[r2SCAN+rVV10] amorphous Sn56Hf23Al21 oxide (remark: a learned potential made the glass): density = 6.675 g/cm³, Young's modulus = 133 GPa, mean coordination of the cations = 5.70, mean bond length = 2.029 Å, formation energy = -2.47 eV/atom
[r2SCAN+rVV10] amorphous Zn54In31Al15 oxide (remark: a learned potential made the glass): density = 5.624 g/cm³, Young's modulus = 101 GPa, mean coordination of the cations = 4.59, mean bond length = 2.016 Å, formation energy = -1.89 eV/atom
[r2SCAN+rVV10] glassy ZrO2–SiO2–HfO2 (63 mol% ZrO2, 29 mol% SiO2, 8 mol% HfO2) (remark: a learned potential made the glass): density = 4.904 g/cm³, Young's modulus = 122 GPa, mean coordination of the cations = 5.76, mean bond length = 2.025 Å, formation energy = -3.44 eV/atom
[r2SCAN+rVV10] glassy Nb2O5–La2O3–GeO2–TiO2 (28.1 mol% Nb2O5, 20 mol% La2O3, 34.1 mol% GeO2, 17.8 mol% TiO2) (remark: a learned potential made the glass): density = 4.865 g/cm³, Young's modulus = 70.8 GPa, mean coordination of the cations = 5.87, mean bond length = 2.129 Å, formation energy = -2.92 eV/atom
[r2SCAN+rVV10] amorphous As24Sb16Te36Se24 (remark: a learned potential made the glass): density = 5.307 g/cm³, Young's modulus = 19.6 GPa, mean coordination = 2.53, mean bond length = 2.666 Å, formation energy = 0.00642 eV/atom
[r2SCAN+rVV10] glassy Ga2O3–SnO2–ZrO2–ZnO (22.7 mol% Ga2O3, 36.8 mol% SnO2, 27 mol% ZrO2, 13.5 mol% ZnO) (remark: a learned potential made the glass): density = 5.750 g/cm³, Young's modulus = 123 GPa, mean coordination of the cations = 5.34, mean bond length = 2.022 Å, formation energy = -2.27 eV/atom
[r2SCAN] amorphous Co86B7Zr7 (remark: a learned potential made the glass): density = 8.495 g/cm³, mean coordination = 12.3, mean bond length = 2.523 Å, formation energy = 0.0305 eV/atom
[r2SCAN+rVV10] glassy Ge34As36Se30 (at.%) (remark: a learned potential made the glass): density = 4.752 g/cm³, Young's modulus = 32.2 GPa, mean coordination = 3.05, mean bond length = 2.460 Å, formation energy = -0.0297 eV/atom
[r2SCAN] amorphous Fe76Si14B10 (remark: a learned potential made the glass): density = 7.035 g/cm³, mean coordination = 12.3, mean bond length = 2.519 Å, formation energy = -0.0381 eV/atom
[r2SCAN+rVV10] glassy As29Se71 (at.%) (remark: a learned potential made the glass): density = 4.345 g/cm³, Young's modulus = 14.1 GPa, mean coordination = 2.29, mean bond length = 2.410 Å, formation energy = 0.00249 eV/atom
[a learned potential] glassy Ge5As12Se56.4S26.6 (at.%): density = 3.561 g/cm³, number density = 32.63 atoms/nm³, mean coordination = 2.222
[r2SCAN+rVV10] amorphous La47Pb25Te28 oxide (remark: a learned potential made the glass): density = 6.304 g/cm³, Young's modulus = 46.2 GPa, mean coordination of the cations = 5.26, mean bond length = 2.354 Å, formation energy = -2.38 eV/atom
[r2SCAN+rVV10] glassy In2O3–Ga2O3–Al2O3 (72 mol% In2O3, 20 mol% Ga2O3, 8 mol% Al2O3) (remark: a learned potential made the glass): density = 6.279 g/cm³, Young's modulus = 110 GPa, mean coordination of the cations = 5.28, mean bond length = 2.085 Å, formation energy = -1.93 eV/atom
[r2SCAN+rVV10] glassy Al2O3–MgO–HfO2 (53.8 mol% Al2O3, 36.9 mol% MgO, 9.2 mol% HfO2) (remark: a learned potential made the glass): density = 3.627 g/cm³, Young's modulus = 139 GPa, mean coordination of the cations = 4.70, mean bond length = 1.886 Å, formation energy = -3.20 eV/atom
[r2SCAN+rVV10] glassy Al2O3–HfO2–TiO2 (34.2 mol% Al2O3, 44.3 mol% HfO2, 21.5 mol% TiO2) (remark: a learned potential made the glass): density = 5.839 g/cm³, Young's modulus = 161 GPa, mean coordination of the cations = 5.47, mean bond length = 1.953 Å, formation energy = -3.41 eV/atom
[r2SCAN+rVV10] amorphous Y71Hf29 oxynitride with 42% N (remark: a learned potential made the glass): density = 6.478 g/cm³, Young's modulus = 127 GPa, mean coordination of the cations = 5.62, mean bond length = 2.260 Å, formation energy = -2.89 eV/atom
[a learned potential] glassy SiO2–Al2O3–Y2O3 (63.9 mol% SiO2, 19 mol% Al2O3, 17 mol% Y2O3): density = 3.183 g/cm³, number density = 74.09 atoms/nm³, mean coordination of the cations = 4.709
[r2SCAN+rVV10] glassy La2O3–HfO2–Y2O3–SiO2 (33.8 mol% La2O3, 30.9 mol% HfO2, 13.2 mol% Y2O3, 22.1 mol% SiO2) (remark: a learned potential made the glass): density = 6.199 g/cm³, Young's modulus = 94.5 GPa, mean coordination of the cations = 6.22, mean bond length = 2.293 Å, formation energy = -3.67 eV/atom
[r2SCAN+rVV10] glassy TiO2–ZnO–Ta2O5 (56.8 mol% TiO2, 29.5 mol% ZnO, 13.6 mol% Ta2O5) (remark: a learned potential made the glass): density = 5.401 g/cm³, Young's modulus = 103 GPa, mean coordination of the cations = 5.27, mean bond length = 1.952 Å, formation energy = -2.89 eV/atom
[r2SCAN+rVV10] glassy Sb15Te10Se75 (at.%) (remark: a learned potential made the glass): density = 4.825 g/cm³, Young's modulus = 15.6 GPa, mean bond length = 2.537 Å, formation energy = 0.00385 eV/atom
[r2SCAN+rVV10] amorphous Al57Zr43 oxynitride with 20% N (remark: a learned potential made the glass): density = 4.382 g/cm³, Young's modulus = 163 GPa, mean coordination of the cations = 5.24, mean bond length = 1.992 Å, formation energy = -2.99 eV/atom
[r2SCAN+rVV10] glassy TiO2–ZrO2 (88 mol% TiO2, 12 mol% ZrO2) (remark: a learned potential made the glass): density = 4.102 g/cm³, Young's modulus = 133 GPa, mean coordination of the cations = 5.77, mean bond length = 1.972 Å, formation energy = -3.34 eV/atom
[r2SCAN+rVV10] glassy Ge27As34S39 (at.%) (remark: a learned potential made the glass): density = 3.748 g/cm³, Young's modulus = 27.1 GPa, mean coordination = 2.86, mean bond length = 2.358 Å, formation energy = -0.101 eV/atom
[r2SCAN+rVV10] glassy SnO2–ZnO–WO3 (56 mol% SnO2, 29 mol% ZnO, 15 mol% WO3) (remark: a learned potential made the glass): density = 6.481 g/cm³, Young's modulus = 108 GPa, mean coordination of the cations = 5.42, mean bond length = 2.017 Å, formation energy = -1.81 eV/atom
[r2SCAN+rVV10] glassy SnO2-In2O3-Ga2O3 (molar ratio 71:20:9) (remark: a learned potential made the glass): density = 6.490 g/cm³, Young's modulus = 116 GPa, mean coordination of the cations = 5.59, mean bond length = 2.073 Å, formation energy = -1.79 eV/atom
[r2SCAN+rVV10] glassy ZnO–MgO–Al2O3–SnO2 (46.2 mol% ZnO, 33 mol% MgO, 9.9 mol% Al2O3, 11 mol% SnO2) (remark: a learned potential made the glass): density = 4.553 g/cm³, Young's modulus = 118 GPa, mean coordination of the cations = 4.58, mean bond length = 1.977 Å, formation energy = -2.28 eV/atom
[r2SCAN+rVV10] glassy Ge32Te40Se28 (at.%) (remark: a learned potential made the glass): density = 4.926 g/cm³, Young's modulus = 18.6 GPa, mean coordination = 2.66, mean bond length = 2.547 Å, formation energy = -0.0460 eV/atom
[r2SCAN] melt-quenched amorphous Fe39Co25B16P20 (at.%) (remark: a learned potential made the glass): density = 7.021 g/cm³, mean coordination = 11.2, mean bond length = 2.421 Å, formation energy = -0.123 eV/atom
[r2SCAN+rVV10] amorphous Zr64Hf16Al12Si8 oxynitride with 13% N (remark: a learned potential made the glass): density = 5.712 g/cm³, Young's modulus = 139 GPa, mean coordination of the cations = 5.94, mean bond length = 2.078 Å, formation energy = -3.28 eV/atom
[r2SCAN+rVV10] glassy Si12As29Se59 (at.%) (remark: a learned potential made the glass): density = 3.997 g/cm³, Young's modulus = 14.8 GPa, mean coordination = 2.53, mean bond length = 2.378 Å, formation energy = -0.174 eV/atom
[a learned potential] amorphous Ge37Te56.7Se6.3: density = 5.238 g/cm³, number density = 30.27 atoms/nm³, mean coordination = 2.859
[r2SCAN] melt-quenched amorphous Ni53Co20B27 (at.%) (remark: a learned potential made the glass): density = 8.186 g/cm³, mean coordination = 11.9, mean bond length = 2.350 Å, formation energy = -0.0742 eV/atom